compound; space group; system; functional; remark; top optical phonon [cm⁻¹]
YLuAgO2; I4mm; -; HSE06; without LO-TO splitting; 537
CuBiOTe; P4/nmm, No. 129; -; PET-MAD-S 1.6 (machine-learned potential); without LO-TO splitting; 382
Cd2SnS2Te; P3m1, No. 156; using the Cd2ZnS2Te cell parameters; PET-OMAD-S (machine-learned potential); without LO-TO splitting; 325
TiPdSi; F-43m; -; r²SCAN; without LO-TO splitting; 288